DFT results

According to r²SCAN+U, Cs2RbMn2F7 (I4/mmm) (at 300 K) has a lattice thermal conductivity along the a axis of 1.9 W/m-K, a lattice thermal conductivity along the b axis of 1.9 W/m-K and a lattice thermal conductivity along [001] of 0.93 W/m-K. At the HSE06 with spin–orbit coupling level, cubic Sn3As4 (P-43m, cubic) shows a thermoelectric power of the undoped crystal at 600 K with density-of-states scattering of -848 μV/K and a thermoelectric power of the undoped crystal at 900 K with density-of-states scattering of -554 μV/K.